{"compound": "gas-phase reaction GaEt3(py) → GaEt3 + pyridine", "system": "py: pyridine", "method": "PBE0-D3(BJ)", "Ga-N bond length to the leaving ligand in the reactant [angstrom]": 2.154, "total Wiberg-Mayer bond index to the leaving ligand": 0.41, "relaxed bond force constant k_relaxed for the bond that dissociates [N/m]": 74, "net Bader charge on the leaving group in the reactant [e]": 0.09, "D_e to unrelaxed fragments [kJ mol⁻¹]": 106}
{"compound": "gas-phase reaction GaCl2(NiPr2) → GaCl2 + NiPr2", "method": "PBE0-D3(BJ)", "Ga-N bond length to the leaving ligand in the reactant [angstrom]": 1.790, "total Wiberg-Mayer bond index to the leaving ligand": 1.02, "relaxed bond force constant k_relaxed for the bond that dissociates [N/m]": 402, "net Bader charge on the leaving group in the reactant [e]": -0.44, "D_e to unrelaxed fragments [kJ mol⁻¹]": 323}
{"compound": "gas-phase reaction GaBr3(NCMe) → GaBr3 + MeCN", "system": "NCMe: acetonitrile", "method": "PBE0-D3(BJ)", "Ga-N bond length to the leaving ligand in the reactant [angstrom]": 2.071, "total Wiberg-Mayer bond index to the leaving ligand": 0.42, "relaxed bond force constant k_relaxed for the bond that dissociates [N/m]": 86, "net Bader charge on the leaving group in the reactant [e]": 0.10, "D_e to unrelaxed fragments [kJ mol⁻¹]": 105}
{"compound": "gas-phase reaction Ga(acnac) → Ga + acnac", "system": "acnac: 4-methylamino-3-penten-2-onato", "method": "PBE0-D3(BJ)", "Ga-N bond length to the leaving ligand in the reactant [angstrom]": 2.095, "Ga-O bond length to the leaving ligand in the reactant [angstrom]": 1.982, "total Wiberg-Mayer bond index to the leaving ligand": 1.15, "net Bader charge on the leaving group in the reactant [e]": -0.67, "D_e to unrelaxed fragments [kJ mol⁻¹]": 458}
{"compound": "gas-phase reaction GaH3(NCMe) → GaH3 + MeCN", "system": "NCMe: acetonitrile", "method": "PBE0-D3(BJ)", "Ga-N bond length to the leaving ligand in the reactant [angstrom]": 2.145, "total Wiberg-Mayer bond index to the leaving ligand": 0.44, "relaxed bond force constant k_relaxed for the bond that dissociates [N/m]": 61, "net Bader charge on the leaving group in the reactant [e]": 0.05, "D_e to unrelaxed fragments [kJ mol⁻¹]": 76}
{"compound": "gas-phase reaction Ga(NiPr2)3 → Ga(NiPr2)2 + NiPr2", "method": "PBE0-D3(BJ)", "Ga-N bond length to the leaving ligand in the reactant [angstrom]": 1.848, "total Wiberg-Mayer bond index to the leaving ligand": 0.86, "relaxed bond force constant k_relaxed for the bond that dissociates [N/m]": 313, "net Bader charge on the leaving group in the reactant [e]": -0.58, "D_e to unrelaxed fragments [kJ mol⁻¹]": 307}
{"compound": "gas-phase reaction GaF3(NH2Me) → GaF3 + MeNH2", "method": "PBE0-D3(BJ)", "Ga-N bond length to the leaving ligand in the reactant [angstrom]": 2.031, "total Wiberg-Mayer bond index to the leaving ligand": 0.45, "relaxed bond force constant k_relaxed for the bond that dissociates [N/m]": 146, "net Bader charge on the leaving group in the reactant [e]": 0.18, "D_e to unrelaxed fragments [kJ mol⁻¹]": 205}
{"compound": "the gas-phase reaction Ga(NMe2)(OH)2 → Ga(OH)2 + NMe2", "method": "PBE0-D3(BJ)", "Ga-N bond length to the leaving ligand in the reactant [angstrom]": 1.795, "total Wiberg-Mayer bond index to the leaving ligand": 0.93, "relaxed bond force constant k_relaxed for the bond that dissociates [N/m]": 399, "net Bader charge on the leaving group in the reactant [e]": -0.51, "D_e to unrelaxed fragments [kJ mol⁻¹]": 307}
{"compound": "gas-phase reaction GaEt3(NH3) → GaEt3 + NH3", "method": "PBE0-D3(BJ)", "Ga-N bond length to the leaving ligand in the reactant [angstrom]": 2.194, "total Wiberg-Mayer bond index to the leaving ligand": 0.39, "relaxed bond force constant k_relaxed for the bond that dissociates [N/m]": 63, "net Bader charge on the leaving group in the reactant [e]": 0.10, "D_e to unrelaxed fragments [kJ mol⁻¹]": 90}